compound	system	theory	remark	mean bond length of peroxide O bound to 2 cations at the surface [Å]	mean Bader charge, peroxide O with CN = 2 (cations), surface [e]
unsupported (110) slab of rutile GeO<sub>2</sub> (space group P42/mnm) containing 4 cation layers	2×1 cell, with 1 × (O added as a peroxide) on each face per 36 Å² cell	r2SCAN+rVV10	not checked against measurements	1.98	-0.69